Task: estimate the hybrid DFT (HSE06) result for NbV4W (space group F-43m, no. 216).
Answer: volume 14.4 Å³ per atom

Q: What does hybrid DFT (HSE06) give for Ta2Hf5 (space group I4/mmm, no. 139)?
A: The volume is 21.6 Å³ per atom.

Task: estimate the evGW0@r2SCAN result for AlBNP (space group Pmc2_1, no. 26) (+3% biaxial strain in the (100) plane) (remark: doubtful: the pseudopotential, basis or grid may have caused an error).
Answer: calculated band gap 1.64 eV

Task: estimate the HSEsol result for rock-salt lanthanum monosulphide (space group Fm-3m, no. 225).
Answer: density of states within about 0.4 eV of the Fermi level 0.434 states/eV per atom and highest zone-centre vibration of the computed cell 274.8 cm⁻¹

Task: estimate the hybrid DFT (HSE06) result for VPd2 (space group Immm, no. 71) (-2.4% uniaxial strain along [001]).
Answer: density of states within about 0.2 eV of the Fermi level 0.621 states/eV per atom, mean Fermi velocity 5.433 10⁵ m/s, energy relative to the unstrained cell 4.168 meV/atom and uniaxial stress, positive in tension -4.260 GPa

Q: What does MACE-MPA-0 (machine-learned potential) give for MgNi2Al (space group P4/mmm) (+2.25% uniaxial strain along [110], other dimensions held)?
A: The energy relative to the unstrained cell is 4.073 meV/atom and the uniaxial stress, positive in tension is 4.351 GPa.

Q: What does TPSS give for Sc2PSe (space group P4/mmm, no. 123)?
A: The formation energy is -1.70 eV per atom.

Q: What does r2SCAN+D3(BJ) give for BaHfP2O8 (space group C2/m) (remark: doubtful: it includes the strain energy of another functional's geometry)?
A: The formation energy is -3.13 eV per atom.